First-principles data

| Formula | Symmetry | Case | Method | Remark | Result |
|---|---|---|---|---|---|
| cubic O3Y2 | - | pair made of silicon substituting for yttrium and an oxygen self-interstitial, charge -1, C1 symmetry | RPBE at r2SCAN's lattice | - | mean distance from Si to 4 O neighbours (for the defect's Si) 1.659 Å; bond length O-Si (the shortest at the defect) 1.641 Å |
| hexagonal La2O3 | P-3m1 | Si on La's site next to Zr on La's site, charge +2, C1 but nearly Cs symmetry | HSE06 at r2SCAN's lattice | - | mean distance from Si to 4 O neighbours (for the defect's Si) 1.655 Å |
| m-O2Zr | - | pair made of germanium substituting for zirconium and silicon substituting for zirconium, charge -2, C1 symmetry | HSE06 at r2SCAN's lattice | the structure may be metastable in r2SCAN | mean distance from Si to 4 O neighbours (for the defect's Si) 1.643 Å |
| zincite (OZn) | - | pair made of silver substituting for zinc and silicon substituting for zinc, charge +1, C1 symmetry | r2SCAN | - | mean distance from Si to 4 O neighbours (for the defect's Si) 1.656 Å; net spin moment 0 μB |